DFT results

interstitial O near the interface of SiO2 on 4H-SiC(11-20), 7.4 Å into the 4H-SiC from interface 2, bonded to 1 C + 1 Si at charge 0, bonded to 4 Si at charge -2
functional: HISS
remark: one site in one model; the same calculation in HSE06 missed its lab check
transition level above valence band of 4H-SiC (0/-2): 3.00 eV